Simulation summary

amorphous InGaZnO4, Zn atom (bonded to 4 O at 1.91 to 2.24 Å), defect-free, quenched sample 2; r²SCAN (remark: such values missed their lab check; a learned potential made the glass); C_Q (e²qQ/h) of ⁶⁷Zn: 31.1 MHz; EFG asymmetry parameter η: 0.28
amorphous phase of In-Ga-Zn-O with 2:1:1 cation stoichiometry, Zn atom (bonded to 4 O; 3.59 Å from the defect) at an O vacancy (charge 0; the missing O was bonded to 3 In and 1 Zn; nearest metals Zn at 1.7 Å, In at 2.1 Å, In at 2.1 Å, In at 2.6 Å and In at 3.5 Å); LAK on r2SCAN geometries (remark: such values missed their lab check; a learned potential made the glass); C_Q (e²qQ/h) of ⁶⁷Zn: 25.9 MHz
amorphous In-Ga-Zn oxide (In:Ga:Zn = 3:1:2), Zn atom (neighbours O at 1.95, 1.99, 2.00, 2.07 and 2.46 Å; nearest metal Ga at 2.94 Å; 2.47 Å from the defect) at interstitial H (charge +1; as a hydroxyl; nearest metals Zn at 2.5 Å, Ga at 2.5 Å, In at 2.6 Å, In at 2.8 Å and In at 2.9 Å); HSE06 on r2SCAN geometries (remark: such values missed their lab check; a learned potential made the glass); C_Q (e²qQ/h) of ⁶⁷Zn: 27.8 MHz; EFG asymmetry parameter η: 0.48
amorphous phase of In-Ga-Zn-O with 4:2:3 cation stoichiometry, Zn atom (bonded to 5 O at 1.99 to 2.37 Å), defect-free, melt-quenched sample 2; LAK on r2SCAN geometries (remark: such values missed their lab check; a learned potential made the glass); C_Q (e²qQ/h) of ⁶⁷Zn: -13.4 MHz
amorphous In-Ga-Zn oxide (In:Ga:Zn = 5:1:3), Zn atom (bonded to 5 O at 1.98 to 2.35 Å), defect-free, quenched sample 1; HSE06 on r2SCAN geometries (remark: such values missed their lab check; a learned potential made the glass; the sign means little, as η is near 1); C_Q (e²qQ/h) of ⁶⁷Zn: 18.3 MHz
amorphous In-Ga-Zn oxide (In:Ga:Zn = 1:1:4), Zn atom (bonded to 5 O; 3.72 Å from the defect) at an O vacancy holding two H (charge 0; as two H on metals; the missing O was bonded to 2 Ga and 1 Zn; nearest metals Zn at 1.9 Å, Ga at 1.9 Å, Ga at 2.1 Å, Ga at 3.0 Å and Ga at 3.1 Å); r²SCAN (remark: such values missed their lab check; a learned potential made the glass; includes a lasting rearrangement of the glass); C_Q (e²qQ/h) of ⁶⁷Zn: -26.4 MHz; EFG asymmetry parameter η: 0.83
non-crystalline Ga-Zn oxide of metal composition Ga:Zn = 1:1, Zn atom (bonded to 4 O at 1.92 to 2.12 Å), defect-free, melt-quenched sample 2; r²SCAN (remark: such values missed their lab check; a learned potential made the glass; the sign means little, as η is near 1); C_Q (e²qQ/h) of ⁶⁷Zn: -23.2 MHz; EFG asymmetry parameter η: 0.90
amorphous In-Zn oxide (In:Zn = 1:2), Zn atom (bonded to 4 O; 3.92 Å from the defect) at an O vacancy holding two H (charge 0; as two H on metals; the missing O was bonded to 4 In; nearest metals In at 2.3 Å, In at 2.6 Å, In at 2.6 Å, In at 2.8 Å and Zn at 3.0 Å); HSE06 on r2SCAN geometries (remark: such values missed their lab check; a learned potential made the glass; the sign means little, as η is near 1); C_Q (e²qQ/h) of ⁶⁷Zn: 15.9 MHz
amorphous phase of In-Ga-Zn-O with 1:3:6 cation stoichiometry, Zn atom (bonded to 4 O; 3.75 Å from the defect) at an O vacancy (charge +2; the missing O was bonded to 1 In, 2 Ga and 1 Zn; nearest metals Zn at 2.3 Å, In at 2.6 Å, Ga at 2.8 Å, Ga at 2.9 Å and Ga at 3.1 Å); HSE06 on r2SCAN geometries (remark: such values missed their lab check; a learned potential made the glass); C_Q (e²qQ/h) of ⁶⁷Zn: 42.4 MHz
amorphous In-Ga-Zn oxide (In:Ga:Zn = 1:2:1), Zn atom (bonded to 4 O; 3.53 Å from the defect) at an O vacancy holding one H (charge +1; as H on metal; the missing O was bonded to 1 In, 1 Ga and 1 Zn; nearest metals Ga at 1.7 Å, Zn at 1.9 Å, In at 2.9 Å, Zn at 3.5 Å and Ga at 3.5 Å); LAK on r2SCAN geometries (remark: such values missed their lab check; a learned potential made the glass; includes a lasting rearrangement of the glass); C_Q (e²qQ/h) of ⁶⁷Zn: 20.2 MHz
non-crystalline Ga-Zn oxide of metal composition Ga:Zn = 5:1, Zn atom (bonded to 4 O; 3.69 Å from the defect) at interstitial H (charge -1; as H on metal; nearest metals Ga at 1.6 Å, Ga at 2.5 Å, Ga at 2.8 Å, Ga at 3.0 Å and Ga at 3.3 Å); HSE06 on r2SCAN geometries (remark: such values missed their lab check; a learned potential made the glass; usually not the lowest form at this charge); C_Q (e²qQ/h) of ⁶⁷Zn: 27.3 MHz
non-crystalline Ga-Zn oxide of metal composition Ga:Zn = 1:2, Zn atom (bonded to 4 O; 3.85 Å from the defect) at an O vacancy holding one H (charge -1; as H on metal; the missing O was bonded to 4 Zn; nearest metals Zn at 1.6 Å, Zn at 1.8 Å, Zn at 1.9 Å, Zn at 2.1 Å and Zn at 2.9 Å); r²SCAN (remark: such values missed their lab check; a learned potential made the glass; it may ionize in a larger cell; metals trap two of the electrons, and in HSE06 such forms are almost never as stable as charge +1); C_Q (e²qQ/h) of ⁶⁷Zn: 30.9 MHz; EFG asymmetry parameter η: 0.70
amorphous phase of In-Ga-Zn-O with 2:2:1 cation stoichiometry, Zn atom (bonded to 4 O; 2.49 Å from the defect) at interstitial H (charge -1; as H on metal; nearest metals In at 1.9 Å, In at 2.0 Å, Zn at 2.5 Å, Ga at 2.7 Å and Zn at 3.1 Å); HSE06 on r2SCAN geometries (remark: such values missed their lab check; a learned potential made the glass; usually not the lowest form at this charge; includes a lasting rearrangement of the glass); C_Q (e²qQ/h) of ⁶⁷Zn: -26.1 MHz
non-crystalline In-Zn oxide of metal composition In:Zn = 1:3, Zn atom (bonded to 4 O at 1.95 to 2.05 Å) (the higher in coupling of 2 such), defect-free, melt-quenched sample 4; HSE06 on r2SCAN geometries (remark: such values missed their lab check; a learned potential made the glass); C_Q (e²qQ/h) of ⁶⁷Zn: 19.0 MHz
amorphous In-Ga-Zn oxide (In:Ga:Zn = 5:1:6), Zn atom (bonded to 5 O; to 4 O without the defect; 2.45 Å from the defect) at interstitial H (charge -1; as a hydroxyl; nearest metals Zn at 2.4 Å, Zn at 2.5 Å, Zn at 2.5 Å, Ga at 2.7 Å and In at 2.8 Å); HSE06 on r2SCAN geometries (remark: such values missed their lab check; a learned potential made the glass; it may ionize in a larger cell; metals trap two of the electrons, and in HSE06 such forms are almost never as stable as charge +1; includes a lasting rearrangement of the glass); C_Q (e²qQ/h) of ⁶⁷Zn: 6.2 MHz
amorphous phase of In-Ga-Zn-O with 1:3:2 cation stoichiometry, Zn atom (bonded to 4 O at 1.91 to 2.07 Å), defect-free, melt-quenched sample 7; LAK on r2SCAN geometries (remark: such values missed their lab check; a learned potential made the glass); C_Q (e²qQ/h) of ⁶⁷Zn: 24.6 MHz
non-crystalline In-Zn oxide of metal composition In:Zn = 1:1, Zn atom (neighbours O at 1.95, 1.98 and 2.12 Å; H at 1.63 Å; nearest metal In at 2.95 Å; 1.63 Å from the defect) at an O vacancy holding one H (charge +1; as H on metal; the missing O was bonded to 1 In and 3 Zn; nearest metals Zn at 1.9 Å, Zn at 2.0 Å, Zn at 2.1 Å, Zn at 2.7 Å and In at 3.0 Å); LAK on r2SCAN geometries (remark: such values missed their lab check; a learned potential made the glass; includes a lasting rearrangement of the glass); C_Q (e²qQ/h) of ⁶⁷Zn: 26.2 MHz; EFG asymmetry parameter η: 0.72
amorphous In-Ga-Zn oxide (In:Ga:Zn = 2:1:2), Zn atom (bonded to 4 O at 1.87 to 2.09 Å), defect-free, quenched sample 4; r²SCAN (remark: such values missed their lab check; a learned potential made the glass); C_Q (e²qQ/h) of ⁶⁷Zn: 29.1 MHz; EFG asymmetry parameter η: 0.76
amorphous In-Ga-Zn oxide (In:Ga:Zn = 2:1:3), Zn atom (bonded to 5 O at 1.92 to 2.19 Å), defect-free, quenched sample 1; LAK on r2SCAN geometries (remark: such values missed their lab check; a learned potential made the glass); C_Q (e²qQ/h) of ⁶⁷Zn: -28.3 MHz